Computed values

clean (010)-oriented NiSi surface (Pnma convention, b shorter than a and c), Cl atom (bonded to Si, and to Ni of the surface; one of 2 alike) of intact adsorbed SiMeCl3, coverage 0.89 per nm²; r2SCAN+rVV10 (remark: the thin slab distorts; the surface is metastable, as it has a lower form; at best metastable, as a reacted form is lower); d_Cl-Si 2.41 Å; Cl(adsorbate)-Ni(surface) bond distance 2.35 Å; height along the surface normal, measured from the adsorbate-free slab's topmost heavy atom 2.1 Å
bare (0001) β-Si3N4, Cl atom (bonded to Si of the surface) of reacted HCl (split into Cl (on Si) and H (on N)), coverage 0.67 per nm²; r2SCAN+rVV10 (remark: the surface is metastable, as it has a lower form; other products may be lower); Cl(adsorbate)-Si(surface) bond distance 2.02 Å; height along the surface normal, measured from the adsorbate-free slab's topmost heavy atom 1.6 Å
Si-I, nearest-neighbor S_Si–Cl_i pair, charge +1, Cs symmetry; RPBE at r2SCAN's lattice; d(Cl–Si) at the defect (64-atom host supercell, 1 k-point) 2.083 Å; mean S–Si distance over 3 neighbors of the defect S atom in a 64-site cell with one k-point 2.334 Å
0.25 ML O(hcp)/Ru(0001)-(2×2), Cl atom (bonded to Si, and to Ru of the surface) of intact adsorbed SiH2Cl2, coverage 0.99 per nm²; r2SCAN+rVV10 (remark: at best metastable, as a reacted form is lower); d_Cl-Si 2.10 Å; Cl(adsorbate)-Ru(surface) bond distance 2.56 Å; height along the surface normal, measured from the adsorbate-free slab's topmost heavy atom 1.4 Å
amorphous Al2O3 with 7.2 F atoms/nm², Cl atom (bonded to Si, and to Al of the surface) of intact adsorbed SiH2Cl2, coverage 0.90 per nm²; r2SCAN+rVV10 (remark: one small patch, and a learned potential made the glass; the surface is metastable, as it has a lower form); d_Cl-Si 2.13 Å; Cl(adsorbate)-Al(surface) bond distance 2.52 Å; height along the surface normal, measured from the adsorbate-free slab's topmost heavy atom 0.6 Å
fluorinated m-HfO2(-111) at a coverage of 18.3 F atoms nm⁻², Cl atom (bonded to Si, and to Hf of the surface) of intact adsorbed SiMe3Cl, coverage 0.76 per nm²; r2SCAN+rVV10 (remark: the surface is metastable, as it has a lower form; a bond of the surface opens); d_Cl-Si 2.21 Å; Cl(adsorbate)-Hf(surface) bond distance 2.65 Å; height along the surface normal, measured from the adsorbate-free slab's topmost heavy atom 0.3 Å
silanol-terminated SiO2 (α-cristobalite, (101) face) with 4.9 single ≡Si–OH sites per nm², Cl atom (in Cl2Si; bonded to Si; one of 2 alike) of reacted SiCl2 (turned into Cl2HOSi (with OH from the slab, on Si)), coverage 0.61 per nm²; r2SCAN+rVV10 (remark: other products may be lower); d_Cl-Si 2.04 Å; height along the surface normal, measured from the adsorbate-free slab's topmost heavy atom 1.7 Å
clean NiAl(110), Cl atom (bonded to Si; one of 2 alike) of intact adsorbed SiH2Cl2, coverage 1.08 per nm²; r2SCAN+rVV10 (remark: partly dissociated, with a bond stretched by over 18%); d_Cl-Si 2.08 Å; height along the surface normal, measured from the adsorbate-free slab's topmost heavy atom 3.1 Å
adsorbate-free CoSi2(111) cut to expose an intact Si-Co-Si sandwich layer, Cl atom (in Cl5Si2; bonded to Si; one of 5 alike) of reacted Si2Cl6 (split into Cl5Si2 (on Co) and Cl (on Co and Si)), coverage 0.91 per nm²; r2SCAN+rVV10 (remark: other products may be lower); d_Cl-Si 2.04 Å; height along the surface normal, measured from the adsorbate-free slab's topmost heavy atom 5.3 Å
p(2×2)-O/Ir(111) (0.25 ML, fcc hollow), Cl atom (in Cl3Si; bonded to Si; one of 2 alike) of reacted SiCl4 (split into Cl3Si (on Ir and O) and Cl (on Ir)), coverage 0.98 per nm²; r2SCAN+rVV10 (remark: other products may be lower); d_Cl-Si 2.03 Å; height along the surface normal, measured from the adsorbate-free slab's topmost heavy atom 2.4 Å
pristine molybdenum (110) substrate, Cl atom (in ClSi; bonded to Si) of reacted SiCl4 (split into ClSi (on Mo) and 3 × Cl (on Mo)), coverage 0.89 per nm²; r2SCAN+rVV10 (remark: other products may be lower); d_Cl-Si 2.06 Å; height along the surface normal, measured from the adsorbate-free slab's topmost heavy atom 3.9 Å
AlN(10-10), with one OH on each top Al and one H on each top N, Cl atom (in Cl3Si; bonded to Si; one of 3 alike) of reacted SiCl4 (split into Cl3Si (on O) and Cl (with no bond to the surface)), coverage 1.08 per nm²; r2SCAN+rVV10 (remark: the surface is metastable, as it has a lower form; other products may be lower); d_Cl-Si 2.02 Å; height along the surface normal, measured from the adsorbate-free slab's topmost heavy atom 2.5 Å